Computed values

compound; system; functional; remark; result
second transition state in the aqueous cleavage of the Ga-P bond of Ga(OH)2(H2O)-PH2 (a cluster model of GaP) by acid hydrolysis with H3O⁺; "no further explicit waters, etchant at 1 mol/L, hydrolysis; at this point: Ga-P breaks"; ωB97M-V/SMD//B3LYP-D4; -; "Wiberg index of the scissile Ga–P bond to the leaving group 0.10; intrinsic atomic orbital (IAO) charge on the Ga center 1.42 e; intrinsic atomic orbital (IAO) charge of the departing phosphorus 0.07 e"
first transition state for hydrolysis of the Ga-P bond of the GaP cluster model GaCl2(H2O)-PH2 in aqueous solution; "3 further explicit waters, in pure water, hydrolysis; at this point: H transfer"; ωB97M-V/SMD//B3LYP-D4; -; "Wiberg index of the scissile Ga–P bond to the leaving group 0.79; intrinsic atomic orbital (IAO) charge on the Ga center 0.84 e; intrinsic atomic orbital (IAO) charge of the departing phosphorus 0.07 e"
2nd TS of Ga-P scission in GaP wet etching (etchant HBr, water solvent, cluster model Ga(OH)2(H2O)-PH2); "3 further explicit waters, etchant at 1 mol/L, its parts already together, a path on which the metal first binds the new group; at this point: 3 H transfers"; ωB97M-V/SMD//B3LYP-D4; -; "Wiberg index of the scissile Ga–P bond to the leaving group 0.76; intrinsic atomic orbital (IAO) charge on the Ga center 0.96 e; intrinsic atomic orbital (IAO) charge of the departing phosphorus 0.03 e"
the first transition state in the aqueous cleavage of the Ga-P bond of Ga(OH)2(H2O)-PH2 (a cluster model of GaP) by HCl; "3 further explicit waters, etchant at 1 mol/L, its parts already together, a path on which the metal first binds the new group; at this point: Ga-Cl forms"; ωB97M-V/SMD//B3LYP-D4; the vibrations don't confirm a saddle; "Wiberg index of the scissile Ga–P bond to the leaving group 0.98; intrinsic atomic orbital (IAO) charge on the Ga center 1.08 e; intrinsic atomic orbital (IAO) charge of the departing phosphorus -0.18 e; Ga-Cl WBO (bond being formed) 0.15"
third TS of the aqueous Ga(OH)2(H2O)-PH2 + HF reaction (Ga-P bond-breaking pathway, cluster model of GaP); "1 further explicit water, etchant at 1 mol/L, a path on which the metal first binds the new group; at this point: Ga-P breaks"; ωB97M-V/SMD//B3LYP-D4; -; "Wiberg index of the scissile Ga–P bond to the leaving group 0.05; intrinsic atomic orbital (IAO) charge on the Ga center 1.42 e; intrinsic atomic orbital (IAO) charge of the departing phosphorus 0.05 e"
the first transition state in the aqueous cleavage of the Ga-P bond of Ga(OH)2(H2O)-PH2 (a cluster model of GaP) by water; "3 further explicit waters, in pure water, hydrolysis; at this point: H transfer"; ωB97M-V/SMD//B3LYP-D4; -; "Wiberg index of the scissile Ga–P bond to the leaving group 0.73; intrinsic atomic orbital (IAO) charge on the Ga center 1.17 e; intrinsic atomic orbital (IAO) charge of the departing phosphorus -0.02 e"
GaCl2(H2O)–PH2 in an aqueous environment; pre-attack state, target bond denoted by the dash; ωB97M-V/SMD//B3LYP-D4; -; "Wiberg index of the scissile Ga–P bond to the leaving group 0.96; intrinsic atomic orbital (IAO) charge on the Ga center 0.80 e; intrinsic atomic orbital (IAO) charge of the departing phosphorus -0.18 e; HOMO energy level (E_HOMO) -9.370 eV; E(LUMO) (may correspond to a diffuse state) 0.410 eV"
the first intermediate in the aqueous cleavage of the Ga-P bond of Ga(OH)2(H2O)-PH2 (a cluster model of GaP) by H3PO4; "3 further explicit waters, etchant at 1 mol/L, a path on which the metal first binds the new group; at this point: with the bond whole and a new group other than water on the metal"; ωB97M-V/SMD//B3LYP-D4; -; "Wiberg index of the scissile Ga–P bond to the leaving group 0.98; intrinsic atomic orbital (IAO) charge on the Ga center 1.10 e; intrinsic atomic orbital (IAO) charge of the departing phosphorus -0.20 e"
GaP model cluster Ga(OH)2(H2O)-PH2 at the second intermediate of its gallium–phosphorus bond cleavage by H3PO4 in aqueous medium; "3 further explicit waters, etchant at 1 mol/L, a path on which the metal first binds the new group; at this point: with the bond whole and a new group other than water on the metal"; ωB97M-V/SMD//B3LYP-D4; -; "Wiberg index of the scissile Ga–P bond to the leaving group 0.46; intrinsic atomic orbital (IAO) charge on the Ga center 1.21 e; intrinsic atomic orbital (IAO) charge of the departing phosphorus 0.24 e"
TS1 for Ga–P bond cleavage in Ga(OH)2(H2O)-PH2 (GaP cluster model) by aqueous OH⁻; "3 further explicit waters, etchant at 1 mol/L, hydrolysis; at this point: Ga-O forms and Ga-P breaks"; ωB97M-V/SMD//B3LYP-D4; -; "Wiberg index of the scissile Ga–P bond to the leaving group 0.24; intrinsic atomic orbital (IAO) charge on the Ga center 1.28 e; intrinsic atomic orbital (IAO) charge of the departing phosphorus -0.66 e; Ga-O WBO (bond being formed) 0.41"
intermediate in the aqueous cleavage of the Ga-P bond of GaCl2(H2O)-PH2 (a cluster model of GaP) by acid hydrolysis with H3O⁺; "3 further explicit waters, etchant at 1 mol/L, hydrolysis; at this point: with the bond whole and no new group other than water on the metal"; ωB97M-V/SMD//B3LYP-D4; -; "Wiberg index of the scissile Ga–P bond to the leaving group 0.57; intrinsic atomic orbital (IAO) charge on the Ga center 0.92 e; intrinsic atomic orbital (IAO) charge of the departing phosphorus 0.28 e"
intermediate in the aqueous cleavage of the Ga-P bond of Ga(OH)2(H2O)-PH2 (a cluster model of GaP) by acid hydrolysis with H3O⁺; "1 further explicit water, etchant at 1 mol/L, hydrolysis; at this point: with the bond whole and no new group other than water on the metal"; ωB97M-V/SMD//B3LYP-D4; -; "Wiberg index of the scissile Ga–P bond to the leaving group 0.67; intrinsic atomic orbital (IAO) charge on the Ga center 1.27 e; intrinsic atomic orbital (IAO) charge of the departing phosphorus 0.31 e"